First-principles data

According to vdW-DF-cx, GaTeO₄H [P2₁/m, #11] has a formation energy of -1.4 eV per atom.
At the r2SCAN+rVV10 level, WKO₃ [P6₃/mmc, #194] shows a volume of 13 Å³ per atom.